Co substituting for Rh at the Σ5 (310)[001] symmetric tilt grain boundary in CsCl-type RhAl, most stable site, one solute atom per 0.84 nm²
functional: r2SCAN meta-GGA
r_min(Co–Al) measured from the solute: 2.46 angstrom
r_min(Co–Rh) measured from the solute: 2.46 angstrom
Hirshfeld magnetic moment of the Co solute: 1.33 μ_B
site volume of the Co solute from Voronoi tessellation: 13.8 Å^3